At the transition-state theory on ωB97M(2)//PBE0-D3(BJ) with Lindemann falloff level, the gas-phase reaction Al(CH3)Br2 → AlBr + CH3Br (remark: the same calculation in ωB97M-V missed its lab check on main-group rates; the program warned about an electronic state) shows a log10 of the rate constant in s⁻¹ at 300 °C in 100 Pa of N<sub>2</sub> of -24.6.

According to rev-vdW-DF2 + harmonic transition-state theory, inward diffusion of C at the Si-terminated C54-TiSi2(111) surface (axes a < b < c, 1.5 C atoms/nm², from its most stable site on the surface to that up to 2.15 Å deep) (remark: not checked against measurements; the clean surface is partly reconstructed; a host atom moved far off its site) has a log₁₀ rate constant (s⁻¹) at 200 °C of -1.5, a log₁₀ rate constant (s⁻¹) at 300 °C of 1.0 and a log₁₀ rate constant (s⁻¹) at 400 °C of 2.9.

At the transition-state theory on r2SCAN+rVV10 level, the reaction Si-N + H2 → Si-H + H-N of one molecule with one Si-N bond in non-crystalline Si<sub>2</sub>N<sub>2</sub>O (for one typical Si–N bond of length 1.73 Å, Si bound to 1 O and 3 N, departing N bound to 3 Si, Si–N–Si angles of 86° and 119° to this bond) (remark: not checked against measurements; a learned potential made the glass; other bonds change too; may be several orders of magnitude too high; the highest of 3 saddles; rough, as the saddle's unstable mode wasn't resolved; the attacked bond doesn't fully break; no tunnelling or back reaction) shows a log10 rate coefficient (s⁻¹, molecule already at the bond, 25 °C) of -20.8 and a reaction rate per bond at 25 °C in equilibrium with a gas reservoir at 1 bar (log10 of the value in s⁻¹) of -44.1.

At the BEEF-vdW + harmonic transition-state theory on rescaled rev-vdW-DF2 geometries and vibrations level, outward diffusion of H at the Rh(111) surface (the most weakly bound atom of an adsorbed layer of 10.6 H atoms/nm² (6 per cell), with the others left on the surface, from its most stable site up to 2.15 Å deep to that on the surface, no tunneling) (remark: not checked against measurements) shows a log₁₀ rate constant (s⁻¹) at 200 °C of 10.9, a log₁₀ rate constant (s⁻¹) at 300 °C of 11.2 and a log₁₀ rate constant (s⁻¹) at 400 °C of 11.5.